DFT results

Within DFT-PBEsol, polar Pca2₁ ZrO₂ containing Gd on 6.25% of cation sites together with compensating O-site vacancies on 1.56% of O sites (zero stress, single Zr₃₀Gd₂O₆₃ SQS, single domain, axis 1 ∥ long axis, axis 3 ∥ P (fluorite reference)) (remark: not checked against measurements) is found to have an elastic constant C44 of 71 GPa, an elastic constant C55 of 72 GPa and an elastic constant C66 of 105 GPa.
Within DFT-HSE06, polar Pca2₁ Hf₀.₅Zr₀.₅O₂ containing Pb on 9.38% of cation sites together with compensating O-site vacancies on 4.69% of O sites (zero stress, single Zr₁₅Hf₁₄Pb₃O₆₁ SQS, single domain, axis 1 ∥ long axis, axis 3 ∥ P (fluorite reference)) (remark: not checked against measurements) is found to have an elastic constant C44 of 78 GPa, an elastic constant C55 of 56 GPa and an elastic constant C66 of 84 GPa.
Within DFT (LDA), polar Pca2₁ Hf₀.₅Zr₀.₅O₂ containing Ga on 6.25% of cation sites together with compensating O-site vacancies on 1.56% of O sites (single-domain (001) epitaxial film at +1% in-plane biaxial strain, single Hf₁₅Zr₁₅Ga₂O₆₃ SQS, 1 ∥ long axis, 3 ∥ polarization defined relative to the fluorite phase) (remark: not checked against measurements) is found to have an elastic constant C44 of 73 GPa, an elastic constant C55 of 66 GPa and an elastic constant C66 of 102 GPa.
Within r2SCAN+rVV10, Hf₀.₅Zr₀.₅O₂:Ge (Pca2₁, Ge on 6.25% of cation sites) (single-domain (001) epitaxial film at +1% in-plane biaxial strain, single Hf₁₅Zr₁₅Ge₂O₆₄ SQS, 1 ∥ long axis, 3 ∥ polarization defined relative to the fluorite phase) (remark: not checked against measurements) is found to have an elastic constant C44 of 82 GPa, an elastic constant C55 of 53 GPa and an elastic constant C66 of 95 GPa.
polar orthorhombic HfO₂ (space group Pca2_1) with 6.25% of the cations replaced by V and 3.12% of the anions replaced by N (zero stress, single Hf₃₀V₂O₆₂N₂ SQS, single domain, axis 1 ∥ long axis, axis 3 ∥ P (fluorite reference)) was studied in DFT-r2SCAN (remark: not checked against measurements), where its elastic constant C44 equals 89 GPa, its elastic constant C55 equals 75 GPa and its elastic constant C66 equals 121 GPa.
Pca2₁ ZrO₂ with Gd on 12.5% and Ta on 12.5% of the cation sites (zero stress, single Zr₂₄Gd₄Ta₄O₆₄ SQS, single domain, axis 1 ∥ long axis, axis 3 ∥ P (fluorite reference)) was studied in DFT-r2SCAN (remark: not checked against measurements), where its elastic constant C44 equals 78 GPa, its elastic constant C55 equals 65 GPa and its elastic constant C66 equals 108 GPa.
ZrO₂:Ce (Pca2₁, Ce on 6.25% of cation sites) (single-domain (001) epitaxial film at -1% in-plane biaxial strain, single Zr₃₀Ce₂O₆₄ SQS, 1 ∥ long axis, 3 ∥ polarization defined relative to the fluorite phase) was studied in DFT (LDA) (remark: not checked against measurements), where its elastic constant C44 equals 85 GPa, its elastic constant C55 equals 92 GPa and its elastic constant C66 equals 131 GPa.
Within DFT-r2SCAN, polar orthorhombic HfO₂ containing Sn on 3.12% of cation sites and uncompensated V_O on 1.56% of O sites (zero stress, single Hf₃₁SnO₆₃ SQS, single domain, axis 1 ∥ long axis, axis 3 ∥ P (fluorite reference)) (remark: not checked against measurements) is found to have an elastic constant C44 of 91 GPa, an elastic constant C55 of 86 GPa and an elastic constant C66 of 125 GPa.
polar Pca2₁ Hf₀.₅Zr₀.₅O₂ containing Ba on 6.25% of cation sites together with compensating O-site vacancies on 3.12% of O sites (single-domain (111) epitaxial film at -2% in-plane biaxial strain, single Hf₁₅Zr₁₅Ba₂O₆₂ SQS, 1 ∥ long axis, 3 ∥ polarization defined relative to the fluorite phase) was studied in DFT-r2SCAN (remark: not checked against measurements), where its elastic constant C44 equals 84 GPa, its elastic constant C55 equals 74 GPa and its elastic constant C66 equals 97 GPa.
polar orthorhombic (Pca21) HfO2 with Ca on 9.38% of the cation sites and compensating vacancies on 4.69% of the O sites (stress-free, one quasi-random Hf29Ca3O61 cell, single domain, axis 1 the long one and 3 along the polarization as counted from fluorite) was studied in DFT-PBEsol (remark: not checked against measurements; the polar phase is strongly distorted; a more distorted form of the stress-free polar phase is lower), where its elastic constant C44 equals 62 GPa, its elastic constant C55 equals 57 GPa and its elastic constant C66 equals 79 GPa.
Within DFT-r2SCAN, polar Pca2₁ HfO₂ containing Sc on 6.25% of cation sites together with compensating O-site vacancies on 1.56% of O sites (single-domain (001) epitaxial film at +1% in-plane biaxial strain, single Hf₃₀Sc₂O₆₃ SQS, 1 ∥ long axis, 3 ∥ polarization defined relative to the fluorite phase) (remark: not checked against measurements) is found to have an elastic constant C44 of 87 GPa, an elastic constant C55 of 77 GPa and an elastic constant C66 of 114 GPa.
Within DFT-PBEsol, polar Pca2₁ Hf₀.₅Zr₀.₅O₂ containing Sc on 12.5% of cation sites together with compensating O-site vacancies on 3.12% of O sites (single-domain (111) epitaxial film at 0% in-plane biaxial strain, single Hf₁₄Zr₁₄Sc₄O₆₂ SQS, 1 ∥ long axis, 3 ∥ polarization defined relative to the fluorite phase) (remark: not checked against measurements) is found to have an elastic constant C44 of 64 GPa, an elastic constant C55 of 56 GPa and an elastic constant C66 of 86 GPa.
Within DFT-r2SCAN, polar Pca2₁ HfO₂ containing In on 6.25% of cation sites together with compensating O-site vacancies on 1.56% of O sites (single-domain (001) epitaxial film at -2% in-plane biaxial strain, single Hf₃₀In₂O₆₃ SQS, 1 ∥ long axis, 3 ∥ polarization defined relative to the fluorite phase) (remark: not checked against measurements) is found to have an elastic constant C44 of 94 GPa, an elastic constant C55 of 96 GPa and an elastic constant C66 of 138 GPa.
Pca2₁ Hf₀.₅Zr₀.₅O₂ with Al on 6.25% and Ta on 6.25% of the cation sites (single-domain (001) epitaxial film at -2% in-plane biaxial strain, single Hf₁₄Zr₁₄Al₂Ta₂O₆₄ SQS, 1 ∥ long axis, 3 ∥ polarization defined relative to the fluorite phase) was studied in r2SCAN+rVV10 (remark: not checked against measurements), where its elastic constant C44 equals 94 GPa, its elastic constant C55 equals 98 GPa and its elastic constant C66 equals 134 GPa.
polar Pca2₁ HfO₂ containing Sm on 12.5% of cation sites together with compensating O-site vacancies on 3.12% of O sites (zero stress, single Hf₂₈Sm₄O₆₂ SQS, single domain, axis 1 ∥ long axis, axis 3 ∥ P (fluorite reference)) was studied in DFT (LDA) (remark: not checked against measurements), where its elastic constant C44 equals 77 GPa, its elastic constant C55 equals 64 GPa and its elastic constant C66 equals 104 GPa.
polar orthorhombic (Pca21) ZrO2 with Y on 6.25% of the cation sites and Ta on 6.25% of the cation sites ((001) film at -2% biaxial strain, one quasi-random Zr28Y2Ta2O64 cell, single domain, axis 1 the long one and 3 along the polarization as counted from fluorite) was studied in DFT (LDA) (remark: not checked against measurements), where its elastic constant C44 equals 87 GPa, its elastic constant C55 equals 100 GPa and its elastic constant C66 equals 145 GPa.
Within DFT-PBEsol, Pca21-phase ZrO₂ doped with 3.12% La and 3.12% Ga (cation-site basis) and containing 1.56% compensating O vacancies (O-site basis) (zero stress, single Zr₃₀LaGaO₆₃ SQS, single domain, axis 1 ∥ long axis, axis 3 ∥ P (fluorite reference)) (remark: not checked against measurements) is found to have an elastic constant C44 of 79 GPa, an elastic constant C55 of 77 GPa and an elastic constant C66 of 106 GPa.
Within r2SCAN+rVV10, polar Pca2₁ ZrO₂ containing Gd on 6.25% of cation sites together with compensating O-site vacancies on 1.56% of O sites (single-domain (001) epitaxial film at -1% in-plane biaxial strain, single Zr₃₀Gd₂O₆₃ SQS, 1 ∥ long axis, 3 ∥ polarization defined relative to the fluorite phase) (remark: not checked against measurements) is found to have an elastic constant C44 of 74 GPa, an elastic constant C55 of 80 GPa and an elastic constant C66 of 118 GPa.
Within DFT-HSE06, Pca2₁ HfO₂ with Al on 6.25% and Nb on 6.25% of the cation sites (zero stress, single Hf₂₈Al₂Nb₂O₆₄ SQS, single domain, axis 1 ∥ long axis, axis 3 ∥ P (fluorite reference)) (remark: not checked against measurements) is found to have an elastic constant C44 of 91 GPa, an elastic constant C55 of 68 GPa and an elastic constant C66 of 115 GPa.
Hf₀.₅Zr₀.₅O₂ in the polar orthorhombic phase (space group Pca2_1, No. 29) with uncompensated V_O on 1.56% of O sites (single-domain (001) epitaxial film at 0% in-plane biaxial strain, single Hf₁₆Zr₁₆O₆₃ SQS, 1 ∥ long axis, 3 ∥ polarization defined relative to the fluorite phase) was studied in DFT (LDA) (remark: not checked against measurements), where its elastic constant C44 equals 91 GPa, its elastic constant C55 equals 98 GPa and its elastic constant C66 equals 138 GPa.
Within DFT (LDA), polar orthorhombic (Pca21) ZrO2 with Er on 6.25% of the cation sites and compensating vacancies on 1.56% of the O sites ((111) film at 0% biaxial strain, one quasi-random Zr30Er2O63 cell, single domain, axis 1 the long one and 3 along the polarization as counted from fluorite) (remark: not checked against measurements) is found to have an elastic constant C44 of 80 GPa, an elastic constant C55 of 80 GPa and an elastic constant C66 of 115 GPa.
Within DFT (LDA), polar Pca2₁ HfO₂ containing Tb on 12.5% of cation sites together with compensating O-site vacancies on 3.12% of O sites (zero stress, single Hf₂₈Tb₄O₆₂ SQS, single domain, axis 1 ∥ long axis, axis 3 ∥ P (fluorite reference)) (remark: not checked against measurements) is found to have an elastic constant C44 of 76 GPa, an elastic constant C55 of 65 GPa and an elastic constant C66 of 105 GPa.
Pca21-phase ZrO₂ doped with 3.12% La and 3.12% Gd (cation-site basis) and containing 1.56% compensating O vacancies (O-site basis) (zero stress, single Zr₃₀LaGdO₆₃ SQS, single domain, axis 1 ∥ long axis, axis 3 ∥ P (fluorite reference)) was studied in DFT (LDA) (remark: not checked against measurements), where its elastic constant C44 equals 82 GPa, its elastic constant C55 equals 84 GPa and its elastic constant C66 equals 114 GPa.
polar orthorhombic (Pca21) HfO2 with Ta on 3.12% of the cation sites and N on 1.56% of the anion sites (stress-free, one quasi-random Hf31TaO63N cell, single domain, axis 1 the long one and 3 along the polarization as counted from fluorite) was studied in DFT (LDA) (remark: not checked against measurements), where its elastic constant C44 equals 96 GPa, its elastic constant C55 equals 102 GPa and its elastic constant C66 equals 144 GPa.
Pca2₁ HfO₂ (monodomain (101) film at a biaxial strain of +3%, Voigt axes set with 1 on the long axis and 3 on the polarization vector counted from the fluorite structure) was studied in DFT-r2SCAN (remark: not checked against measurements), where its elastic constant C44 equals 80 GPa, its elastic constant C55 equals 2 GPa and its elastic constant C66 equals 97 GPa.
Within DFT-PBEsol, polar Pca2₁ Hf₀.₅Zr₀.₅O₂ containing Mg on 6.25% of cation sites together with compensating O-site vacancies on 3.12% of O sites (single-domain (001) epitaxial film at +2% in-plane biaxial strain, single Hf₁₅Zr₁₅Mg₂O₆₂ SQS, 1 ∥ long axis, 3 ∥ polarization defined relative to the fluorite phase) (remark: not checked against measurements) is found to have an elastic constant C44 of 68 GPa, an elastic constant C55 of 61 GPa and an elastic constant C66 of 83 GPa.
Within DFT-r2SCAN, polar orthorhombic (Pca21) HfO₂ with 12.5% Ce on the cation sites, the dopants filling adjacent cation planes in turn, normal to the a axis (stress-free Hf₂₈Ce₄O₆₄ cell, monodomain, 1 = long axis, 3 = polarization direction with fluorite as the nonpolar reference) (remark: not checked against measurements) is found to have an elastic constant C44 of 91 GPa, an elastic constant C55 of 84 GPa and an elastic constant C66 of 121 GPa.
polar orthorhombic (Pca21) HfO2 with Mg on 3.12% of the cation sites and compensating vacancies on 1.56% of the O sites ((111) film at -2% biaxial strain, one quasi-random Hf31MgO63 cell, single domain, axis 1 the long one and 3 along the polarization as counted from fluorite) was studied in r2SCAN+rVV10 (remark: not checked against measurements), where its elastic constant C44 equals 95 GPa, its elastic constant C55 equals 99 GPa and its elastic constant C66 equals 138 GPa.
polar Pca2₁ HfO₂ containing Eu on 6.25% of cation sites together with compensating O-site vacancies on 1.56% of O sites (zero stress, single Hf₃₀Eu₂O₆₃ SQS, single domain, axis 1 ∥ long axis, axis 3 ∥ P (fluorite reference)) was studied in DFT-PBEsol (remark: not checked against measurements), where its elastic constant C44 equals 85 GPa, its elastic constant C55 equals 79 GPa and its elastic constant C66 equals 116 GPa.
Within DFT (LDA), polar Pca2₁ ZrO₂ containing Al on 6.25% of cation sites together with compensating O-site vacancies on 1.56% of O sites (single-domain (001) epitaxial film at -3% in-plane biaxial strain, single Zr₃₀Al₂O₆₃ SQS, 1 ∥ long axis, 3 ∥ polarization defined relative to the fluorite phase) (remark: not checked against measurements) is found to have an elastic constant C44 of 73 GPa, an elastic constant C55 of 81 GPa and an elastic constant C66 of 126 GPa.
polar Pca2₁ Hf₀.₅Zr₀.₅O₂ containing Ba on 3.12% of cation sites together with compensating O-site vacancies on 1.56% of O sites (single-domain (001) epitaxial film at 0% in-plane biaxial strain, single Zr₁₆Hf₁₅BaO₆₃ SQS, 1 ∥ long axis, 3 ∥ polarization defined relative to the fluorite phase) was studied in DFT-PBEsol (remark: not checked against measurements), where its elastic constant C44 equals 83 GPa, its elastic constant C55 equals 81 GPa and its elastic constant C66 equals 113 GPa.
Within r2SCAN+rVV10, polar orthorhombic (Pca21) HfO2 with Al on 12.5% of the cation sites and compensating vacancies on 3.12% of the O sites (stress-free, one quasi-random Hf28Al4O62 cell, single domain, axis 1 the long one and 3 along the polarization as counted from fluorite) (remark: not checked against measurements; a more distorted form of the stress-free polar phase is lower) is found to have an elastic constant C44 of 85 GPa, an elastic constant C55 of 48 GPa and an elastic constant C66 of 100 GPa.